amorphous InGaZnO4 (cooled at 3 K/ps), Ga atom (bonded to 4 O; 3.47 Å from the defect) at an O vacancy holding one H (charge +1; as H on metal; the missing O was bonded to 3 In; nearest metals In at 1.9 Å, In at 2.2 Å, In at 2.3 Å, Ga at 2.9 Å and Ga at 3.5 Å)
functional: LAK on r2SCAN geometries
remark: such values missed their lab check; a learned potential made the glass
⁷¹Ga NMR quadrupolar coupling parameter C_Q: 11.0 MHz